crystal, case, theory, remark, ¹⁷O quadrupole coupling constant (C_Q) [MHz]
InGaZnO₄ with an amorphous structure, "O atom (bonded to 3 Ga; 3.14 Å from the defect) at interstitial H (charge +1; as a hydroxyl; nearest metals Ga at 2.5 Å, Zn at 2.5 Å, Zn at 2.5 Å, Zn at 2.6 Å and Ga at 3.0 Å)", LAK on r2SCAN geometries, such values missed their lab check; a learned potential made the glass, 5.30